Calculated properties

LAK on r2SCAN geometries run on non-crystalline InGaZnO4, O atom (bonded to 1 In and 2 Ga at 1.83 to 2.10 Å), quenched, defect-free, sample ID 4 (remark: such values missed their lab check; a learned potential made the glass) finished: ¹⁷O QCC (C_Q) = 4.35 MHz